First-principles data

Within r2SCAN, NbNiP2 [Pnma] is found to have a formation energy of -0.5 eV atom⁻¹. Within r2SCAN, GeO2 [I-42d] is found to have a formation energy of -1.7 eV atom⁻¹. Experimentally, GeO2 (phase not stated) has a formation enthalpy of -538 kJ/mol, or -1.86 eV/atom (298 K).